First-principles data

Sn(SeO3)2 (R3)
functional: r2SCAN+rVV10
electric field gradient V_zz at Sn: -3.81 ×10²¹ V/m²
η of the EFG at Sn: 0.00

yttrium scandium sulfide (Y2Sc3S6) (C2/m)
functional: r²SCAN
electric field gradient V_zz at Y: -0.60 ×10²¹ V/m²
η of the EFG at Y: 0.85

Sr6As3P (P21/c)
functional: r2SCAN+rVV10
electric field gradient V_zz at P: 2.53 ×10²¹ V/m²
η of the EFG at P: 0.61

Ba2GaAsO (P21/m)
functional: r2SCAN+rVV10
electric field gradient V_zz at Ga: -10.9 ×10²¹ V/m²
η of the EFG at Ga: 0.21
Ga NQCC (absolute value): 44.9 MHz
highest Ga NQR frequency: 22.6 MHz
electric field gradient V_zz at As: -11.9 ×10²¹ V/m²
η of the EFG at As: 0.62

intermetallic SrMg5Sn3 (Cmcm)
functional: r²SCAN
electric field gradient V_zz at Sr: 3.97 ×10²¹ V/m²
η of the EFG at Sr: 0.20
Sr NQCC (absolute value): 29.3 MHz
highest Sr NQR frequency: 4.86 MHz

scandium cobalt silicide (Sc4Co7Si6) (Im-3m)
functional: r²SCAN
electric field gradient V_zz at Sc: 5.55 ×10²¹ V/m²
η of the EFG at Sc: 0.01
Sc NQCC (absolute value): 29.5 MHz
highest Sc NQR frequency: 6.33 MHz
electric field gradient V_zz at Si: 1.74 ×10²¹ V/m²
η of the EFG at Si: 0.00

LiGeVTe3 (P21/m)
functional: r2SCAN+rVV10
electric field gradient V_zz at Li: -0.021 ×10²¹ V/m²
η of the EFG at Li: 0.99
Li NQCC (absolute value): 0.021 MHz
highest Li NQR frequency: 0.012 MHz
electric field gradient V_zz at Ge: -6.07 ×10²¹ V/m²
η of the EFG at Ge: 0.32

intermetallic MgIn12Bi7 (R-3)
functional: r2SCAN+rVV10
electric field gradient V_zz at Mg: 0.70 ×10²¹ V/m²
η of the EFG at Mg: 0.00
Mg NQCC (absolute value): 3.36 MHz
highest Mg NQR frequency: 1.01 MHz